## bcc Au, (1 1 1) facet, 8.6 Å slab
PBE results
specific surface energy: 0.88 J/m^2
expt.: Au (Fm-3m): mean surface energy = 1.4 J/m² (solid-vapor)

## L10 TiGa (No. 123), (1 1 0) facet, 9.8 Å slab
PET-MAD-S 1.6 (machine-learned potential) results
specific surface energy: 1.77 J/m^2

## RuCo₅ (No. 12), (1 0 0) facet, 6.1 Å slab
PET-OMat-S (machine-learned potential) results
specific surface energy: 2.20 J/m^2

## Co3Pt (Pm-3m), (111) surface, 6.2 Å film
PBEsol results
specific surface energy: 2.23 J/m^2

## cinnabar-type HgTe, (101̄0) facet, 5.2 Å slab
PBEsol results
specific surface energy: 0.40 J/m^2

## ZrGe (Pnma), (100) surface, 10.6 Å film
SevenNet-0 (machine-learned potential) results
specific surface energy: 1.79 J/m^2

## PNbS₄ (No. 82), (1 0 0) facet, 11.3 Å slab
r2SCAN results
remark: doubtful: the cells may differ in a second way, such as a distortion that only some of them made, so their differences needn't come from the stated change
specific surface energy: -0.12 J/m^2

## beta-tin Si (No. 141), (0 0 1) facet, 7.2 Å slab
r2SCAN results
remark: doubtful: it includes the strain energy of another functional's geometry
specific surface energy: 0.97 J/m^2
expt.: Si (Fd-3m): surface energy = 1.24 J/m²

## CaV2O6 (C2/m), (110) surface, 13.8 Å film
PET-MAD-S 1.6 (machine-learned potential) results
specific surface energy: 0.56 J/m^2

## rock-salt HfC, (0 0 1) facet, 11.6 Å slab
PBE results
specific surface energy: 1.73 J/m^2
expt.: HfC (phase not stated): mean surface energy = 2.13 J/m² (1723 K, multiphase equilibrium)

## TiPd₂Ag (No. 59), (1 0 0) facet, 4.6 Å slab
EAM (force field) results
specific surface energy: 1.36 J/m^2

## Bi₂O₂Te (No. 139), (1 0 1) facet, 3.8 Å slab
PBE+D3(BJ) results
specific surface energy: 0.69 J/m^2

## Y₂AlSi₂ (No. 71), (1 0 0) facet, 8.2 Å slab
PBE results
specific surface energy: 1.41 J/m^2

## TiO₂ (No. 154), (101̄1) facet, 3.9 Å slab
vdW-DF-cx results
remark: doubtful: it includes the strain energy of another functional's geometry
specific surface energy: 0.58 J/m^2
expt.: TiO2 (rutile, P42/mnm): mean surface energy = 2.2 J/m² (calorimetry)

## MgMnGe (No. 129), (1 0 0) facet, 9.7 Å slab
SevenNet-l3i5 (machine-learned potential) results
specific surface energy: 1.02 J/m^2

## ThCd3 (P63/mmc), (0001) surface, 4.9 Å film
r2SCAN+SOC results
remark: doubtful: it includes the strain energy of another functional's geometry
specific surface energy: 0.95 J/m^2

## Ta₃CN₂ (No. 38), (0 1 0) facet, 18.4 Å slab
RPBE results
remark: doubtful: it includes the strain energy of another functional's geometry
specific surface energy: 2.95 J/m^2

## SrFe₂As₂ (No. 139), (1 0 0) facet, 4.0 Å slab
PBE results
remark: doubtful
specific surface energy: 1.08 J/m^2

## AgBiS₂ (No. 166), (112̄0) facet, 6.0 Å slab
PBEsol results
specific surface energy: 0.66 J/m^2

## Ga3AsSb2 (I-4m2), (100) surface, 6.3 Å film
PET-OMat-S (machine-learned potential) results
specific surface energy: 0.48 J/m^2

## CsCl-type MgLa, (1 1 0) facet, 11.2 Å slab
r2SCAN results
remark: doubtful: it includes the strain energy of another functional's geometry
specific surface energy: 0.84 J/m^2

## ZnSiSb₂ (No. 160), (112̄0) facet, 4.3 Å slab
PBEsol results
remark: doubtful: it includes the strain energy of another functional's geometry
specific surface energy: 0.45 J/m^2

## ZnCd₂Hg₃S₃Te₃ (No. 8), (0 1 0) facet, 6.5 Å slab
r2SCAN+rVV10 results
remark: doubtful: it includes the strain energy of another functional's geometry
specific surface energy: 0.37 J/m^2

## zinc-blende InP, (1 1 0) facet, 8.3 Å slab
vdW-DF2 results
remark: doubtful: it includes the strain energy of another functional's geometry
specific surface energy: 0.60 J/m^2
expt.: surface energy = 0.86 J/m² ((110) face, fracture surface energy)

## LaH3 (Fm-3m), (110) surface, 5.8 Å film
r2SCAN results
specific surface energy: 0.91 J/m^2

## ordered In₀.₅Al₀.₅N (No. 156), (112̄0) facet, 6.7 Å slab
PBE results
specific surface energy: 1.32 J/m^2

## TiNbO₄ (No. 119), (1 0 0) facet, 5.9 Å slab
r2SCAN results
remark: doubtful: it includes the strain energy of another functional's geometry
specific surface energy: 0.86 J/m^2

## Ga3N2As (Imm2), (100) surface, 3.4 Å film
PBEsol results
specific surface energy: 0.62 J/m^2

## Na₃PSe₄ (No. 114), (1 0 0) facet, 14.7 Å slab
PET-OMAD-S (machine-learned potential) results
specific surface energy: 0.27 J/m^2

## LiC₆ (No. 191), (101̄0) facet, 3.7 Å slab
MACE-MPA-0 (machine-learned potential) results
specific surface energy: 3.50 J/m^2

## ScAl₃O₆ (No. 164), (101̄0) facet, 10.9 Å slab
SevenNet-l3i5 (machine-learned potential) results
specific surface energy: 1.10 J/m^2

## TiCd (P4/nmm), (100) surface, 10.0 Å film
PET-OMat-S (machine-learned potential) results
specific surface energy: 1.22 J/m^2